Computed values

compound, symmetry, functional, result
ScSnTaO6, P42nm, DFT-r2SCAN, average net Bader charge per Sc atom 2.16 e; average net Bader charge per Sn atom 2.62 e; average net Bader charge per Ta atom 3.07 e; average net Bader charge per O atom -1.31 e
AuTiS2, P63/mmc, DFT-r2SCAN, average net Bader charge per Au atom 0.18 e; average net Bader charge per Ti atom 1.66 e; average net Bader charge per S atom -0.92 e